Computed values

compound, space group, system, lab value, functional, remark, result
zirconium disulfide (ZrS2), P21/m, "(100) facet, t_film = 4.8 Å", bulk ZrS2 (phase not stated): band gap 1.68 eV (indirect), HISS, -, theoretical band gap 2.2 eV
ordered CuTe0.5Se1.5(010), Cc, t_film = 5.7 Å, -, r2SCAN, -, surface energy γ 0.2 J/m²
ordered Sc4Se2.5S0.5, Immm, -, -, MACE-MPA-0 (machine-learned potential), -, incompressibility 66 GPa
TiNiAl2, -, "(001) film, about 12 Å thick (on the ordered crystal's own axes), with Cu for the outermost Al", -, PBEsol, -, average distance from each atom to its closest neighbor 2.400 Å; height difference Δz between the highest and lowest atoms 11.59 Å; distance from a substituent to the closest unsubstituted atom of the slab 2.357 Å
Bi2AsS2(010), C2/m, t_film = 4.0 Å, -, HSE06, -, CBM depth below vacuum 3.7 eV
RbKMn2F6, I-42m, -, -, LDA+U, not the ground state, net spin moment 1.0 μB per atom
KGaPo2(101), I4/mcm, t_film = 5.5 Å, -, WC, -, CBM depth below vacuum 2.7 eV
Zr2MoAu, P4/mmm, "neutral molybdenum-site vacancy, 32-atom supercell", -, r2SCAN, -, average outward breathing displacement of the defect's nearest neighbours -0.036 Å; maximum atomic displacement in the host lattice 0.037 Å